An O atom (bonded to 1 In, 1 Ga and 2 Zn; 2.61 Å from the defect) at an O vacancy holding one H (charge -1; as H on metal; the missing O was bonded to 2 In and 2 Zn; nearest metals Zn at 1.9 Å, In at 2.1 Å, In at 2.1 Å, Zn at 2.5 Å and In at 3.2 Å) in amorphous In-Ga-Zn oxide (In:Ga:Zn = 5:1:6) was studied in r²SCAN (remark: not checked against measurements; a learned potential made the glass; it may ionize in a larger cell; metals trap two of the electrons, and in HSE06 such forms are almost never as stable as charge +1; without the cell's charged background, about 0.2 eV higher per unit of positive charge; with the core hole its sign may differ), where its ΔEB(O 1s, initial state) with respect to the pristine-film O average equals 0.88 eV and its initial-state contribution to the O 1s binding energy shift, referenced to the same atom with no defect present equals 0.49 eV.

A Hf atom (in Cl3Hf; bonded to 3 Cl, and to 3 O of the surface) of the adsorbed product of the step O-H* + HfCl4 → O-HfCl3* + HCl on Si(111) surface with each topmost Si atom capped by one OH (areal coverage of 0.87 per square nanometer) was studied in r2SCAN+rVV10 (remark: an idealized termination; the product may have lower forms), where its shortest Hf-Cl bond distance equals 2.33 Å, its length of the longest hafnium–chlorine bond equals 2.49 Å, its closest Hf–O contact distance to the surface equals 1.96 Å, its d_max(Hf–O_surf) equals 2.33 Å and its vertical distance above the highest heavy atom of the adsorbate-free surface equals 1.2 Å.

Within r2SCAN+rVV10, an S vacancy in the near-interface region of amorphous HfO2 on a single WS2 layer (1.5 Å into the 2D WS2 monolayer from interface 2, 3 W nearest neighbours) (remark: one site in one model; the same calculation in HSE06 missed its lab check) is found to have a trap level Et(0/-1) measured from EV of the WS2 monolayer of 1.35 eV.

A Si atom (bonded to 3 O at 1.60 to 1.63 Å and 1 N at 1.70 Å; 3.0 Å from the defect's centre; 0.9 Å into the amorphous Si4O5N2 from the interface) at an N vacancy (charge -1; 3.0 Å into the amorphous Si4O5N2 from the interface) in a stack of Si4O5N2/Si(001) stack was studied in r2SCAN ΔSCF on HSE06 geometries (remark: atoms' shifts narrowly missed their lab check; one small model of the interface; atoms move off their sites; the frozen core made Si's shifts 12% too large in test molecules; includes this model's interface dipole), where its Si 2p binding energy minus its mean over interior atoms of the silicon without the defect equals 2.78 eV.